First-principles data

compound, symmetry, functional, result
Fe₃Ge, Fm-3m, r²SCAN, density 8.38 g/cm³; energy above the lowest-energy combination of other phases 65 meV atom⁻¹; atomisation energy per atom 4.48 eV atom⁻¹; DOS at the Fermi level 0.71 per eV per atom
Bi₂InOsO₇, Amm2, r²SCAN, density 9.34 g/cm³; energy above the lowest-energy combination of other phases 55 meV atom⁻¹; atomisation energy per atom 4.52 eV atom⁻¹
Fe₇O₁₁, C2/c, r2SCAN+U, density 5.17 g/cm³; energy above the lowest-energy combination of other phases 53 meV atom⁻¹
SnAs₂O₅, C2/c, r2SCAN+rVV10, density 5.61 g/cm³; atomisation energy per atom 4.42 eV atom⁻¹